{"formula": "MoBa3O6", "sg": "R-3", "xc": "r2SCAN", "calculated band gap [eV]": 2.8}
{"formula": "Ba2GeAs2", "sg": "P21/c", "case": "(22-1) surface", "xc": "r2SCAN", "surface energy [J/m2]": 0.5}